With RPA@r2SCAN, we obtain for BaPbNb2N2O4 (I4mm) an energy of formation of -2.01 eV per atom.
With DFT-r2SCAN, we obtain for Si2Ge3C (Cm) a density of states within about 0.2 eV of the Fermi level of 0.061 states/eV per atom.
With DFT-PBEsol, we obtain for TiAg2In4 (P4/mmm) a density of states within about 0.2 eV of the Fermi level of 0.432 states/eV per atom, a shear modulus (Hill average) of 34.27 GPa, a Young's modulus (Hill average) of 90.27 GPa, an elastic constant C11 of 134.3 GPa, an elastic constant C12 of 40.84 GPa and an elastic constant C13 of 67.09 GPa.
Calculations on Cs2NaLuI6 (Fm-3m) with PET-MAD-S 1.6+D3(BJ) (machine-learned potential) (remark: without LO-TO splitting) yield a top optical phonon of 160 cm⁻¹.
With SCAN, we obtain for MgVPb (P4/nmm) (pressurized to 4 GPa) a volume of 18.9 Å³ per atom.
Calculations on AcGaF6 (R-3m) (pressurized to 16 GPa) with DFT-r2SCAN (remark: without LO-TO splitting) yield a top optical phonon of 666 cm⁻¹.
Calculations on Nb2PdSi2 (Immm) with DFT-HSE06 yield a computed band gap of 0.00 eV.
Calculations on HfSn4S6Se4 (P3m1) with SOGGA (remark: doubtful: the gap is so narrow that the bands may be inverted) yield a hole mass (harmonic mean over directions) of 0.248 m_e.
Calculations on LaIrNi (P-6m2) with GAM (remark: doubtful: the average over energy may be far from the value at the Fermi level itself, and can even change the other way) yield a density of states within about 0.2 eV of the Fermi level of 0.534 states/eV per atom.
Calculations on Y3CuZn2 (P-3m1) with DFT-PBEsol yield a volume of 21.2 Å³ per atom.
With DFT-HSE06, we obtain for YCuBC (P4/nmm) a volume of 12.7 Å³ per atom.
Calculations on Ba2Cu2HfSe5 (C2/m) with DFT-PBEsol yield a volume of 23.9 Å³ per atom.
Calculations on Mg2Y6Ga3Si (I4mm) (-2.4% (001) biaxial strain) with HISS yield a volume of 23.4 Å³ per atom.
With DFT-PBEsol, we obtain for LiHgN (R3m) a volume of 14.8 Å³ per atom.
Calculations on β-LiAl (+2.25% biaxial strain in (110), no Poisson relaxation) with DFT-r2SCAN yield an electron-phonon coupling constant λ of 0.250 and an electrons' mean free path at 300 K of 13.28 nm.
Calculations on In3Ga5As8 (R3m) with DFT-PBEsol (remark: without LO-TO splitting) yield a top optical phonon of 264 cm⁻¹.
In the lab, unstrained S (orthorhombic, Fddd) shows a refractive index of 2.04 (at 589 nm). Calculations on S (P3221) (+1.2% [1-100]/[11-20] shear strain) with HSE06+BSE yield a binding energy of the lowest direct exciton of 0.764 eV, an energy of the lowest bright exciton of 2.982 eV and a refractive index at 589 nm with excitons of 2.610.
With DFT-PBEsol, we obtain for La4Sc (R-3m) (at 0.5 GPa) (remark: without LO-TO splitting) a top optical phonon of 152 cm⁻¹.
Calculations on Sr2YSbO6 (C2/m) with DFT-HSE06 yield a computed band gap of 5.76 eV.
With r2SCAN+D3(BJ)-ATM, we obtain for CaSr3S4 (P4/mmm) (+3% biaxial strain in (100), no Poisson relaxation) (remark: without LO-TO splitting) a top optical phonon of 264 cm⁻¹.
With SOGGA, we obtain for Na4Ni5Pd (Cm) a volume of 17.2 Å³ per atom.
Calculations on CdZnTe2 (Pmc21) with PBE0 yield a computed band gap of 2.47 eV.
With DFT-PBEsol, we obtain for Ti2CuPb (P4/mmm) a volume of 16.6 Å³ per atom.
With DFT-PBEsol, we obtain for Zn2Al (P-3m1) a resistivity at 300 K of 5.5 μΩ cm.